crystal	symmetry	functional	longitudinal speed of sound in a polycrystal [km/s]	transverse speed of sound in a polycrystal [km/s]	elastic Debye temperature [K]
CaSc2O4	Fd-3m	rigid-ion Morse (force field)	7.782	3.525	496.7
Mg2Si2As3P	C2	r2SCAN meta-GGA	5.898	3.207	376.3
V6Mo3ZnSn2	Immm	DFT (PBEsol)	5.410	2.293	314.7
In3GaP2Sb2	C2	DFT (PBEsol)	4.207	2.318	253.1
MgY3N	Pm-3m	MACE-MPA-0 (machine-learned potential)	5.404	3.112	360.6
ZrNbMo	Imma	DFT (PBEsol)	5.448	2.553	322.7
LiMgPtBi	F-43m	PET-MAD-S 1.6 (machine-learned potential)	3.107	1.346	171.4
LuNi4Ga	F-43m	PET-OMat-S (machine-learned potential)	4.630	2.269	319.4
CaLaAuCu	F-43m	MACE-MPA-0 (machine-learned potential)	3.248	1.662	189.8
Ga3BN4	P-43m	PET-OMAD-S (machine-learned potential)	8.131	4.633	717.0
LaEuPd6Au4	Immm	DFT (PBEsol)	4.109	2.106	264.0
BaSrGe	F-43m	PET-MAD-S 1.6+D3(BJ) (machine-learned potential)	3.414	1.902	185.7
Mg2Zn3CdSe2Te4	C2	DFT (PBEsol)	3.764	1.887	206.4
VWAl	Cmcm	DFT (PBEsol)	5.579	2.834	389.4
HfTa2CN2	Immm	DFT (PBEsol)	5.987	3.327	496.3
LiYRhBi	F-43m	PET-MAD-S 1.6 (machine-learned potential)	3.801	1.900	237.0